Task: estimate the r2SCAN+rVV10 result for Cs2Dy2HfS6 (space group C2/m).
Answer: nearest-neighbour bond length d(Hf–S) 2.57 Å, nearest-neighbour bond length d(Dy–S) 2.73 Å and nearest-neighbour bond length d(Cs–S) 3.44 Å

Q: What does r²SCAN give for YRh6Ge4 (space group P-6m2)?
A: The nearest-neighbour bond length d(Rh–Ge) is 2.45 Å and the nearest-neighbour bond length d(Y–Ge) is 3.10 Å.

Task: estimate the r2SCAN+U+rVV10 result for FeUCl6 (space group C2/m).
Answer: nearest-neighbour bond length d(Fe–Cl) 2.44 Å and nearest-neighbour bond length d(U–Cl) 2.62 Å

Q: What does r2SCAN+U give for Li4CuP6O18 (space group P1)?
A: The nearest-neighbour bond length d(P–O) is 1.46 Å, the nearest-neighbour bond length d(Li–O) is 1.80 Å and the nearest-neighbour bond length d(Cu–O) is 1.90 Å.

Q: What does r²SCAN give for Hf4CoPd (space group P4/mcc)?
A: The nearest-neighbour bond length d(Hf–Co) is 2.66 Å and the distance between nearest palladium atoms is 2.71 Å.

Q: What does r2SCAN+U give for weberite-type Ag2NiCrF7 (space group Imma)?
A: The nearest-neighbour bond length d(Cr–F) is 1.90 Å, the nearest-neighbour bond length d(Ni–F) is 1.98 Å and the nearest-neighbour bond length d(Ag–F) is 2.30 Å.

Q: What does r²SCAN give for Y2Ni4PdAs3 (space group P-4m2)?
A: The nearest-neighbour bond length d(Ni–As) is 2.26 Å, the nearest-neighbour bond length d(Ni–Pd) is 2.42 Å and the nearest-neighbour bond length d(Y–Ni) is 3.06 Å.

Q: What does r2SCAN+U give for LiMn3(PO4)3 (space group C2/c)?
A: The nearest-neighbour bond length d(P–O) is 1.52 Å, the nearest-neighbour bond length d(Mn–O) is 1.87 Å and the nearest-neighbour bond length d(Li–O) is 2.15 Å.

Task: estimate the r²SCAN result for HfNb2Zn (space group P4/mmm).
Answer: nearest-neighbour bond length d(Hf–Zn) 2.81 Å and distance between nearest niobium atoms 2.81 Å

Q: What does r²SCAN give for PmPuO4 (space group R-3m)?
A: The nearest-neighbour bond length d(Pu–O) is 2.12 Å and the nearest-neighbour bond length d(Pm–O) is 2.42 Å.

Task: estimate the r²SCAN result for orthorhombic URe2.
Answer: distance between nearest rhenium atoms 2.54 Å and nearest-neighbour bond length d(U–Re) 2.94 Å

Task: estimate the r²SCAN result for Rb2TcCl2F4 (space group C2/m).
Answer: nearest-neighbour bond length d(Tc–F) 1.94 Å, nearest-neighbour bond length d(Tc–Cl) 2.38 Å and nearest-neighbour bond length d(Rb–F) 2.89 Å

Q: What does r²SCAN give for RbAgMg2F6 (space group P4/mmm)?
A: The nearest-neighbour bond length d(Mg–F) is 1.94 Å, the nearest-neighbour bond length d(Ag–F) is 2.76 Å and the nearest-neighbour bond length d(Rb–F) is 2.82 Å.

Q: What does r2SCAN+rVV10 give for Ca3NBr3 (space group P2_1/m)?
A: The nearest-neighbour bond length d(Ca–N) is 2.44 Å and the nearest-neighbour bond length d(Ca–Br) is 2.83 Å.

Task: estimate the r²SCAN result for SrScAg2 (space group P4/mmm).
Answer: nearest-neighbour bond length d(Sc–Ag) 2.94 Å and nearest-neighbour bond length d(Sr–Ag) 3.41 Å

Q: What does r2SCAN+U give for SrAg2CrF8 (space group P2/m)?
A: The nearest-neighbour bond length d(Cr–F) is 1.91 Å, the nearest-neighbour bond length d(Ag–F) is 2.25 Å and the nearest-neighbour bond length d(Sr–F) is 2.43 Å.